PBEsol run on Bi2GaHf4Zr2 (Amm2, No. 38) finished: V/N = 21.6 Å3/atom
r²SCAN run on wurtzite-stannite Cu2ZnGeS4 (Pmn21) finished: V/N = 18.5 Å3/atom
r²SCAN run on BeZn4Te5 (Cm) finished: V/N = 27.4 Å3/atom
PBEsol run on LaNi4O10Y3 (Pm, No. 6) finished: V/N = 11.6 Å3/atom